First-principles data

Compound & Space group & Case & Method & Result \\
\hline
Hf$_{4}$Al$_{5}$(110) surface & I4/mmm, #139 & - & DFT-r2SCAN & work function 4.37 eV \\
Pt5ZnGe & P4/mmm & - & G0W0@r2SCAN & lifetime of electrons at 2 eV by G0W0 10.0 fs; inelastic mean free path of electrons at 2 eV by G0W0 7.8 nm; inelastic mean free path of electrons at 5 eV by G0W0 2.69 nm; lifetime of holes at 2 eV by G0W0 3.8 fs; inelastic mean free path of holes at 2 eV by G0W0 1.1 nm \\
YPdAl & Pnma & (100) surface & DFT-r2SCAN & surface energy 1.52 J/m2 \\
Y3Rh7P4 & C2/m & - & DFT-r2SCAN & formation energy -1.17 eV/atom \\
Cu$_{2}$BeGeTe$_{4}$ & I$\bar{4}$2m, #121 & - & r2SCAN+rVV10 & shear modulus 29 GPa; Young's modulus 74 GPa \\
Zn$_{2}$Fe$_{3}$GaO$_{8}$ & R$\bar{3}$m, #166 & - & r2SCAN+U & formation energy -1.80 eV/atom \\
Al$_{5}$Sb$_{3}$Te$_{3}$ & Cm, #8 & - & DFT-HSE06 & computed least direct gap 1.79 eV \\
CaCu2O4 & I41/a & - & DFT-HSE06 & formation energy -1.24 eV/atom \\